Simulation summary

DD-PBE0 on HSE06 geometries gives the H_{i}–Sc_{Zr} pair in monoclinic ZrO2 (P2_1/c, No. 14) (+1 charge state, S = 1/2, symmetry close to C1) (remark: a lower, rearranged state exists) a total spin-up minus spin-down population of the H atoms of 0.00 electrons, a total spin-up minus spin-down population of the O atoms of 1.04 electrons, a total spin-up minus spin-down population of the Sc atoms of -0.01 electrons and a total spin-up minus spin-down population of the Zr atoms of -0.03 electrons.
r²SCAN on HSE06 geometries gives the H_{i}–La_{Hf} pair in HfSiO4 (I4_1/amd, No. 141) (-1 charge state, S = 1/2, symmetry close to C1) (remark: this charge is never the stable one) a total spin-up minus spin-down population of the H atoms of 0.59 electrons, a total spin-up minus spin-down population of the Hf atoms of 0.02 electrons, a total spin-up minus spin-down population of the La atoms of 0.00 electrons, a total spin-up minus spin-down population of the O atoms of 0.40 electrons and a total spin-up minus spin-down population of the Si atoms of 0.00 electrons.